According to PBEsol+DMFT, TiHfSi$_2$ (Amm2, #38) has a largest lasting magnetic moment of any d shell in the paramagnetic regime of 0.078 Bohr magnetons, a largest unscreened (instantaneous) d-shell local moment of 1.625 Bohr magnetons and a mass enhancement factor of 1.096. According to DFT-PBEsol, In2AlGa3Sb6 (P1) (remark: without LO-TO splitting) has a highest optical phonon frequency at Γ of 306 cm-1. At the hybrid DFT (HSE06) level, TlMgZnBO3Br2 (R3) (remark: without LO-TO splitting) shows a highest optical phonon frequency at Γ of 1282 cm-1. According to vdW-DF3-opt2, ZrHfSSe$_2$Te (P1, #1) has an E$_f$ of -1.32 eV/atom. At the hybrid DFT (HSE06) level, Cu4TiTe2S2 (Fmm2) shows an atomic volume of 21.0 Å³ per atom. At the hybrid DFT (HSE06) level, AlInScMg (Pmmm, #47) shows an E$_f$ of -0.38 eV/atom. According to DFT (r2SCAN), Sb3Al2P3As2 (Imm2) has a density of 4.213 g cm⁻³, a mean distance to the closest neighbouring atom of 2.539 Å, a unit-cell edge length a of 3.910 Å, a b of 3.954 Å, a length of lattice vector c of 33.76 Å and a mean bond length between the Sb site and its 4 nearest neighbours of 2.738 Å. According to vdW-DF3-opt1, GaNaCs$_2$I$_4$ (P2/m, #10) has an atomic volume of 42.9 Å³ per atom.